DFT results

[DFT-r2SCAN] tetragonal Sc3Ir2Zn in P4/mmm, no. 123: resistivity times mean free path along worst axis = 25.2 ×10⁻¹⁶ Ω m²
[r2SCAN+rVV10] tetragonal Mg10AuBi4 in I4/m, no. 87: resistivity times mean free path along worst axis = 30.3 ×10⁻¹⁶ Ω m²
[DFT-r2SCAN] orthorhombic Fe3Ni5 in Cmmm, no. 65: resistivity times mean free path along worst axis = 10.3 ×10⁻¹⁶ Ω m², spin polarisation of current = 73 %
[DFT-r2SCAN] hexagonal YbAuIn in P-62m, no. 189: resistivity times mean free path along worst axis = 19.1 ×10⁻¹⁶ Ω m²